DFT results

Formula	Space group	Case	Functional	Remark	Result
Ge(111), with one F on each top Ge atom	-	etch step (*Ge)3GeF + NH3(g) → (*Ge)3Ge(NH2) + HF(g) (NH3 replacing F), 1.25 nm² cell	rev-vdW-DF2//r2SCAN+rVV10	r2SCAN+rVV10 missed its lab check on barriers; the saddle may be that of another motion	activation energy from an intermediate 0.62 eV; transition-state energy vs. reactants at infinite separation -0.24 eV; reverse activation energy from an intermediate 0.18 eV; maximum energy climb along the path through desorption, from any state to a later one 1.04 eV
Al$_{3}$InAs$_{4}$	P$\bar{4}$3m	C$_{i}$ center, alloy with an ordered atomic arrangement	r2SCAN with HSE06 band edges	a lower state may be missing	zero-phonon line (ZPL) for electron capture at q = +1 1.24 eV; relaxation energy E$_{rel}$ (electron capture, initial charge +1) 0.49 eV; emission linewidth at 300 K for electron capture by the +1 charge state 0.39 eV
amorphous HfO2 on amorphous InGaZn4O7	-	Zn vacancy with added H (charge +2; spin moment 1 μB; 2.5 Å into the amorphous InGaZn4O7 from the interface; nearest its centre are O at 1.4 Å, Ga at 1.4 Å and O at 1.9 Å) in a stack	PBEsol on HSE06 geometries	atoms' shifts narrowly missed their lab check; one small model of the interface; includes a wider rearrangement of the stack; atoms move off their sites; the passivant doesn't stay bonded at the defect	defect-induced initial-state ΔE$_{B}$(O 1s) for one atom at a distance of 1.4 Å from the defect center 0.77 eV; defect-induced initial-state ΔE$_{B}$(Ga 2p) for one atom at a distance of 1.4 Å from the defect center 0.49 eV; defect-induced initial-state ΔE$_{B}$(O 1s) for one atom at a distance of 1.9 Å from the defect center 2.81 eV; defect-induced initial-state ΔE$_{B}$(O 1s) for one atom at a distance of 2.0 Å from the defect center 0.19 eV; defect-induced initial-state ΔE$_{B}$(Zn 2p) for one atom at a distance of 2.3 Å from the defect center -0.02 eV; defect-induced initial-state ΔE$_{B}$(In 3d) for one atom at a distance of 2.5 Å from the defect center -0.06 eV
OH-terminated amorphous SiO$_{2}$ (4.1 OH nm⁻²)	-	band of the O-H stretch of weakly hydrogen-bonded OH bonded to Si (one mode per cell) at the reacting site after the step O-H* + O-MoOCl3* → (O)2MoOCl2* + HCl (earlier: MoOCl4 binds at O-H and loses Cl as HCl), slab model with a cell area of 1.5 nm²	r2SCAN+rVV10	not checked against measurements; one small patch, and a learned potential made the glass; the product may have lower forms	infrared intensity I$_{⊥}$ (per cell, field perpendicular to the surface plane) 3.3 km/mol
monoclinic ZrO$_{2}$	P2$_{1}$/c	Cl$_{O}$-V$_{O}$, charge 0, spin 1/2, on the O site with 3 Zr at a mean 2.09 Å and the O site with 3 Zr at a mean 2.09 Å, about C1 symmetry, nucleus: Zr with 5 O at 2.11 to 2.34 Å and 1 Cl at 2.42 Å, with the most spin	PBEsol on HSE06 geometries	-	N↑ − N↓ in the atom's Voronoi cell 0.376 electrons
HfZrO4	Pc	La on Zr's site next to Y on Hf's site, polar orthorhombic phase, Hf and Zr in alternate (001) planes, charge -1, spin 1/2, about C1 symmetry, nucleus: O with 1 Zr at 2.10 Å, 2 Hf at 2.12 to 2.28 Å and 1 La at 2.45 Å, 4.7 Å from the atom with the most spin	DD-PBE0 on HSE06 geometries	this charge is never the stable one	Fermi contact hyperfine coupling a$_{iso}$ of ¹⁷O -2.92 MHz; A$_{dip}$(¹⁷O) (A∥ = A$_{iso}$ + 2A_dip) -2.71 MHz; eQV_zz/h at the ¹⁷O nucleus -1.52 MHz; N↑ − N↓ in the atom's Voronoi cell 0.015 electrons
amorphous In-Ga-Zn-O (In:Ga:Zn = 3:1:1)	-	In atom (bonded to 6 O; 3.85 Å from the defect) at an O vacancy holding one H (charge +1; as H on metal; the missing O was bonded to 2 In and 2 Zn; nearest metals Zn at 1.7 Å, Zn at 1.8 Å, In at 2.5 Å, In at 2.7 Å and Zn at 3.6 Å)	HSE06 on r2SCAN geometries	such values missed their lab check, which had only other elements; a learned potential made the glass	nuclear quadrupole interaction constant C_Q(¹¹⁵In) 152 MHz
cyclo[C(CHCHO)CHCHCHCH]* → cyclo[C(CHCH)CHCHCHCH]* + O* on Rh(100)	-	-	r2SCAN+rVV10//rev-vdW-DF2	the same calculation in rev-vdW-DF2 missed its lab check	E$_{a}$ from the adsorbed reactant 1.36 eV; transition-state level on the energy profile, with the gas-phase reactant as zero -4.24 eV
amorphous In-Ga-Zn-O (In:Ga:Zn = 4:2:3)	-	O atom (bonded to 2 In and 2 Zn; 3.47 Å from the defect) at an O vacancy (charge 0; the missing O was bonded to 2 In and 2 Zn; nearest metals Zn at 1.8 Å, In at 1.9 Å, Zn at 2.1 Å, In at 2.4 Å and Ga at 3.4 Å)	LAK on r2SCAN geometries	such values missed their lab check; a learned potential made the glass	oxygen-17 quadrupolar coupling C_Q 2.45 MHz
amorphous In-Ga-Zn-O (In:Ga:Zn = 1:3:2)	-	Zn atom (bonded to 4 O at 1.92 to 2.06 Å), pristine, quenched model 8	r2SCAN with semicore states	such values missed their lab check; a learned potential made the glass	⁶⁷Zn quadrupole coupling C_Q (eQV_zz/h) -19.2 MHz
SiHI$_{2}$ adsorbed on Si-terminated MnP-type RhSi(011) (axes b < a < c) precovered with 12.6 Si per nm²	-	periodic surface cell of 1.58 square nanometres	optB88-vdW//rev-vdW-DF2	the same calculation in rev-vdW-DF2 missed its lab check on clean surfaces; the search may have missed a lower arrangement of the layer	reaction energy to form it from the gases HI, SiH$_{4}$ and H$_{2}$ -2.55 eV
amorphous In-Ga-Zn-O (In:Ga:Zn = 2:1:1)	-	O atom (bonded to 3 In and 1 Ga; to 3 In, 1 Ga and 1 Zn without the defect; 3.21 Å from the defect) at interstitial H (charge -1; as a hydroxyl; nearest metals In at 2.4 Å, Ga at 2.5 Å, In at 2.8 Å, In at 2.8 Å and In at 3.2 Å)	DFT-r2SCAN	not checked against measurements; a learned potential made the glass; it may ionize in a larger cell; metals trap two of the electrons, and in HSE06 such forms are almost never as stable as charge +1; includes a lasting rearrangement of the glass; without the cell's charged background, about 0.2 eV higher per unit of positive charge; with the core hole its sign may differ	initial-state O 1s core-level shift (CLS) from the mean O binding energy in the defect-free film 0.58 eV; defect-induced initial-state shift in the O 1s binding energy of the same atom -0.04 eV
single Hf adatom at a close-packed step on the V(110) surface	-	-	r2SCAN+rVV10	this method missed its lab check on barriers	interlayer hopping barrier E$_{a}$, upper step edge → lower terrace 1.611 eV; E$_{ex}$ for descent of the step (from the upper edge) 0.378 eV
m-HfO$_{2}$	-	Nb$_{Hf}$-Y$_{Hf}$, charge -1, spin 1/2, about C1 symmetry, nucleus: O with 1 Hf at 2.01 Å, 1 Nb at 2.02 Å and 1 Y at 2.27 Å, 2.02 Å from the atom with the most spin	DD-PBE0 on HSE06 geometries	-	Fermi contact hyperfine coupling a$_{iso}$ of ¹⁷O 3.20 MHz; A$_{dip}$(¹⁷O) (A∥ = A$_{iso}$ + 2A_dip) -4.93 MHz; eQV_zz/h at the ¹⁷O nucleus -1.90 MHz; N↑ − N↓ in the atom's Voronoi cell 0.040 electrons
clean InP(001)-2×4 reconstruction with mixed dimers	-	reaction H2Se(g) → SeH* + H* (dissociative adsorption; SeH goes to the In atom and H to the P atom) at the two atoms of one dimer (bare In and bare P), computational cell spanning 2.77 nm^2	transition-state theory on r2SCAN+rVV10	this method missed its lab check on barriers	common logarithm of the reaction rate in s⁻¹ per open site under 1 Torr of reactant gas at 550 °C 4.5; common logarithm of the reaction rate in s⁻¹ per open site under 1 Torr of reactant gas at 700 °C 4.2; base-10 log of the elementary-step rate constant, in s⁻¹, from the adsorbed initial state at 400 °C 11.0; base-10 log of the elementary-step rate constant, in s⁻¹, from the adsorbed initial state at 550 °C 11.1; base-10 log of the elementary-step rate constant, in s⁻¹, from the adsorbed initial state at 700 °C 11.2
ZrN	Fm$\bar{3}$m	Ru randomly substituted for Zr, defect-to-lattice-site ratio 2.9:100, corresponding to 6% of the zirconium positions	DFT-PBEsol	-	shortest Ru–Ru distance 2.63 angstrom; d$_{min}$(Ru–Zr) 2.65 angstrom; d$_{min}$(Ru–N) 1.95 angstrom; shortest Zr–Zr distance 3.09 angstrom; d$_{min}$(Zr–N) 2.07 angstrom; shortest N–N distance 2.95 angstrom